Computed values

| Compound | Symmetry | Case | Theory | Remark | Highest optical phonon frequency at Γ [1/cm] |
|---|---|---|---|---|---|
| NiTaSi | F-43m | at 15 GPa | HSE06 | without LO-TO splitting | 351 |